DFT results

Compound & Symmetry & System & Theory & Remark & Result \\
\hline
reaction AlH(CH$_3$)$_2$Cl(a) + Cu(a) → AlH(CH$_3$)Cl(a) + Cu(CH$_3$)(a) on Al/Cu-terminated (101) θ-CuAl$_2$ & - & - & RPBE//rev-vdW-DF2 & this method puts whole depositions too far uphill; a bond is so stretched that an adsorbate may be little more than its pieces & ΔE of reaction with adsorbates at infinite separation 0.33 eV \\
the gas-phase reaction Hf(MeCp)2(CH3)2 + cyclo[NHSiH2NHSiH2] → Hf(NHSiH2NHSiH2CH3)(MeCp)2(CH3) & - & second reactant: a molecular model of a silazane ring of two Si; surface modeled: silicon nitride & PBE0-D3(BJ)//ωB97X-D3(BJ) & not checked against measurements; a structure keeps a stray imaginary mode & ΔH$_{rxn}$ at 298 K -157.6 kJ mol⁻¹ \\
CH$_3$CH$_2$I* → CH$_2$CH$_2$I* + H* on Mo(110) already carrying 8.9 × 10¹⁴ Cl adatoms/cm² & - & cell cross-section 1.12 nm^2 & optB88-vdW//rev-vdW-DF2 & the same calculation in rev-vdW-DF2 missed its lab check on clean surfaces' barriers; the layer rearranges into a higher form than its reference, and a lower one may exist; the barrier may be too high, as the path starts above the reactants' lowest state & reverse activation barrier from the separately adsorbed products 0.47 eV \\
a free-standing (110) film of 8 cation layers cut from tetragonal (P42/nmc) HfO2 & - & indexed on a 3.6 × 3.6 × 5.2 Å cell, bare & LDA on r2SCAN+rVV10 geometries & not checked against measurements; it may have no barrier to the lower form; only metastable & absolute vacuum-level difference between the two surfaces 0.06 eV \\
silicon & - & interstitial N atom paired with a substitutional Bi atom, charge +1, spin 1/2, about Cs symmetry, nucleus: Si with 4 Si at 2.36 Å, 9.56 Å from the atom with the most spin & DD-PBE0 on HSE06 geometries & sensitive to the k-mesh & spin density integrated over the atom's Voronoi cell 0.019 electrons \\
Pt(111) (clean surface) & - & ordered monolayer of the thiol C2H6S (R-SH → RS* + ½ H2, R = ethyl), 5 molecules/nm², 1 per cell & rev-vdW-DF2 & not checked against measurements & monolayer formation energy per molecule from the uncoated substrate and the vapor (negative values favorable) -1.57 eV; monolayer formation energy per unit area from the uncoated surface and the gas (negative if favourable) -7.9 eV/nm²; work function Φ of the uncoated substrate 5.99 eV \\
hexagonal lanthana & - & Ti at the La position, +2 charge state, S = 1/2, symmetry close to Cs & HSE06 & - & spin population summed over all La atoms -0.01 electrons; spin population summed over all O atoms 1.01 electrons; spin population summed over all Ti atoms -0.01 electrons \\
bixbyite indium(III) oxide & No. 206 & Au at the In position, S$_6$ site of the In sublattice, no net charge, 1x10^20 defects per cm^3 & HSE06 (partly with r2SCAN force constants) + T-matrix and Boltzmann transport & the same calculation in r2SCAN missed its lab check & average phonon-defect relaxation rate 1/τ at 0.5 THz, force-constant change only 0.025 ns⁻¹; average phonon-defect relaxation rate 1/τ at 1 THz, force-constant change only 0.33 ns⁻¹; average phonon-defect relaxation rate 1/τ at 1.5 THz, force-constant change only 1.4 ns⁻¹; average phonon-defect relaxation rate 1/τ at 2 THz, force-constant change only 4.4 ns⁻¹; average phonon-defect relaxation rate 1/τ at 3 THz, force-constant change only 26 ns⁻¹; average phonon-defect relaxation rate 1/τ at 4 THz, force-constant change only 48 ns⁻¹ \\
fragmentation Ta(CH$_3$O)$_5$(a) → Ta(CH$_3$O)$_4$(a) + CH$_3$O(a) on (10$\bar{1}$1)-oriented ε-TaN with nitrogen termination & - & - & r2SCAN+rVV10//rev-vdW-DF2 & this method puts whole depositions too far uphill & ΔE of reaction with adsorbates at infinite separation -1.41 eV \\
V_Si near the interface of a pseudomorphic Si$_{0.75}$Ge$_{0.25}$ epilayer on Si(001) & - & in the Si$_{0.75}$Ge$_{0.25}$, 3.4 Å away from interface 1 & HSE06 & one site in one model; a nearby site is lower; a lower state of another sort isn't counted; this method missed its lab check & 0/-2 trap level above the Si$_{0.75}$Ge$_{0.25}$ valence band edge 0.39 eV \\
interstitial O in amorphous In-Ga-O with an In/Ga atomic ratio of 2/1 & - & at a site where it rests at charge 0 as a peroxide ion, with O bonded to Ga at 2.14 Å, In at 2.24 Å, In at 2.44 Å, and O bonded to Ga at 2.05 Å, In at 2.23 Å, In at 2.40 Å, In at 2.63 Å, Fermi level at the conduction band minimum, against ½O2 & HSE06 & a learned potential made the glass; not checked against measurements, and a related check on crystals missed; a single hole may be bound too weakly; one site in one model; a lower form of another sort isn't counted & formation energy in charge state -1 0.21 eV \\
hydroxylated α-Al$_2$O$_3$(0001) surface with 15.3 bridging OH groups per nm² & - & surface O atom (bonded to H and 2 Al, and to Al of the adsorbate; donating 2 H bonds to O; level with the adsorbate-free surface's top heavy atom) beside the adsorbed product of the step O-AlMe(OiPr)* + H2O2 → O-Al(OMe)(OiPr)* + H2O (earlier: AlMe2(OiPr) monomer binds at O-H and loses Me as CH4), 0.73 nm⁻² coverage & HSE06 ΔSCF on r2SCAN+rVV10 geometries & its lab check passed, but had no case like this; the product may have lower forms & binding energy E$_b$ of the oxygen 1s level with respect to the vacuum level of the surface without adsorbates (calibrated to one measured line) 535.72 eV; O 1s CLS relative to the substrate component 1.57 eV \\
Al_Ga near the a-Al$_2$O$_3$/a-InGaZnO$_4$ interface & - & 2.6 Å from interface 2 on the amorphous InGaZnO$_4$ side & r²SCAN & one site in one model; shallow levels aren't counted & lowest-formation-energy charge state across the whole amorphous InGaZnO$_4$ band gap 0.00 e \\
the reaction IrCp(CO)2* → Ir(CO)2* + (Cp)* on Ir(211) precovered with 7.7 CO per nm² & - & 1.82 nm² cell & harmonic transition-state theory on rev-vdW-DF2 & this method missed its lab check on clean surfaces' barriers; the saddle has no imaginary mode on a rigid slab; may be too fast, as any rise to the separated fragments isn't counted & log10 of the reactive sticking probability at 300 °C, assuming no blocking by the layer 0.0 \\
AlN(10-10), with one NH2 on each top Al and one H on each top N & - & Ta atom (in H7N3Ta; bonded to 3 N, and to 2 N of the surface) of the adsorbed product of the step N-H* + N-Ta(NH2)4* → (N)2Ta(NH2)3* + NH3 (earlier: TaCl5 binds at N-H and loses Cl as HCl, then NH3 replaces the grafted group's Cl with NH2, releasing HCl (four times)), coverage 1.08 per nm² & r2SCAN on r2SCAN+rVV10 geometries & one NH2 had gained or lost an atom beforehand, which the equation doesn't show; the product may have lower forms & ground-state partial charge on Ta from Bader analysis 2.50 e; Bader charge on Ta in the core-hole state, including the charge of the hole 2.31 e; adsorbate Bader electron gain in the core-hole state (overstates charge transfer) 0.72 \\
indium(III) arsenide & - & Au at the In position, charge state 0, 2 unpaired spins & HSE06 & from a small supercell, whose images affect the defect strongly & Au self-force constant along the softest principal axis 4.2 eV/Å²; on-site force constant of Au along the intermediate principal axis 4.2 eV/Å²; on-site force constant of Au along the stiffest direction 6.2 eV/Å² \\